1. Au₃La₂Sn₆ in I4mm, no. 107: DFT-r2SCAN calculated band gap 0.00 eV [measured: Au3La2Sn6 (La2Zn3Ge6 type, Cmcm): band gap = 0 eV (a metal, no gap)]
2. BrLaO₄Se in C2/m, no. 12: DD-RSH-CAM with spin-orbit coupling calculated band gap 5.53 eV
3. BaO₆Sb₂ in P3̄1m, no. 162: G0W0 with spin-orbit coupling calculated band gap 5.65 eV
4. CuS₇Sc₃Si in P6₃, no. 173: an optimally tuned hybrid with spin-orbit coupling calculated band gap 2.79 eV
5. CaLiP in Pnma, no. 62: DFT-PBE calculated band gap 1.33 eV
6. FLuS in R3̄m, no. 166: DFT-HSE06 calculated band gap 3.51 eV
7. ordered LiI₀.₅Br₀.₅ in R3, no. 146: DFT-PBE calculated band gap 4.39 eV
8. HKMnO in Cmce, no. 64: DFT-HSE06 calculated band gap 3.06 eV
9. RbIn3Te4 in P4/mcc: r2SCAN+rVV10 calculated band gap 1.02 eV
10. GeLi₂O₄Zn in I4̄2m, no. 121: DFT-HSE06 calculated band gap 4.92 eV
11. B14Se5 in C2: DFT-HSE06 calculated band gap 2.61 eV
12. F₆Rb₂Si in Fm3̄m, no. 225: GW (G₀W₀@r2SCAN) calculated band gap 12.70 eV